First-principles data

Task: estimate the LAK on r2SCAN geometries result for an O atom (bonded to 1 In, 1 Ga and 2 Zn; 2.48 Å from the defect) at interstitial H (charge -1; as a hydroxyl; nearest metals Zn at 2.4 Å, Zn at 2.5 Å, Ga at 2.5 Å, Zn at 2.9 Å and Zn at 3.1 Å) in amorphous phase of InGaZnO<sub>4</sub> (270 K/ps quench) (remark: such values missed their lab check; a learned potential made the glass; metals trap two of the electrons, and in HSE06 such forms are almost never as stable as charge +1).
Answer: oxygen-17 quadrupolar coupling C_Q 2.33 MHz